DFT results

In-Ga-Zn oxide (amorphous, 1:4:1 metal atomic ratio), O atom (bonded to 3 Ga; 2.85 Å from the defect) at an O vacancy holding one H (charge +1; as H on metal; the missing O was bonded to 1 In and 3 Ga; nearest metals Ga at 1.9 Å, Ga at 2.1 Å, Ga at 2.5 Å, In at 2.5 Å and Ga at 3.2 Å) by HSE06 on r2SCAN geometries (remark: such values missed their lab check; a learned potential made the glass) → oxygen-17 quadrupolar coupling C_Q 4.83 MHz